When lithium aluminum ditelluride (LiAlTe<sub>2</sub>) in I-42d is calculated with r2SCAN+rVV10, the theoretical band gap is 2.67 eV.
When Zr<sub>2</sub>TiN in C222<sub>1</sub> is calculated with r²SCAN, the rigidity modulus is 59 GPa and the Young's modulus is 156 GPa.